Calculated properties

| Compound | Symmetry | Case | Method | Result |
|---|---|---|---|---|
| IrPtCu2Al4 intermetallic | No. 156 | - | r²SCAN+SOC | DOS within ~0.2 eV of EF 0.279 states/eV per atom |
| Zr2InAl intermetallic | No. 123 | +1% (100) biaxial strain, out-of-plane dimension fixed | TASK | DOS within ~0.2 eV of EF 0.588 states/eV per atom; average Fermi velocity 4.541 10⁵ m/s |